Computed values

Calculations on a v_Si⁰ center (site 2 of 5) in monoclinic SnSi5C4Ge2 [Pm] (24-atom simulation cell) with HISS+SOC (remark: doubtful) yield an electronic DOS in a window of about ±0.4 eV centered on the Fermi energy of 0.089 states/eV per atom.
With HSE, we obtain for a v_As⁰ center (site 1 of 2) in trigonal Pb2KRbAs2 [P3m1] (24-atom simulation cell) a calculated largest energy gap near the Fermi level of 0.413 eV and a calculated occupied-unoccupied gap of 0.000 eV.
Calculations on tetragonal NiCo4 [I4/m] with r²SCAN yield a transverse sound velocity vt of the polycrystalline aggregate of 3.073 km/s and a Debye characteristic temperature from elastic data of 465.1 K.
Calculations on a S_O center (5-fold site) in orthorhombic strontium stannate [Pnma] (S doping level: 4.17%) with GW (G₀W₀@r²SCAN) yield a calculated largest energy gap near the Fermi level of 3.540 eV and a calculated occupied-unoccupied gap of 3.540 eV. In the lab, undoped SrSnO3 (Pnma) shows a band gap of 4.0 eV (approximate value).
Calculations on cubic HfSr6O8 [Fm-3m] with mBJ (remark: doubtful) yield a reciprocal of the direction-averaged inverse hole effective mass of 1.500 mₑ.
With PET-OMat-S (machine-learned potential), we obtain for a neutral Ge-on-Ir antisite (site 2 of 3) in La2FeIr4Ge3 [P-4m2] (30-atom cell, from the pure elements) (remark: not the ground state) a formation energy E_f of 1.45 eV.
With HISS, we obtain for hexagonal lanthanum oxide a C44 of 68.07 GPa, a Poisson's ratio (Voigt–Reuss–Hill average) of 0.340, a polycrystalline longitudinal elastic wave velocity vl of 5.351 km/s, a transverse sound velocity vt of the polycrystalline aggregate of 2.634 km/s and a Debye characteristic temperature from elastic data of 347.4 K. Measurements on it find a Debye temperature of 433 K.
Calculations on a Ge_Sb center in orthorhombic InMg2SbN4 [Pmn21] (sublattice concentration 1/4) with HSE yield a calculated largest energy gap near the Fermi level of 1.615 eV, a calculated occupied-unoccupied gap of 0.525 eV, a total magnetization of the cell of 1 μ_B and a largest atomic spin magnetic moment of 0.444 μ_B.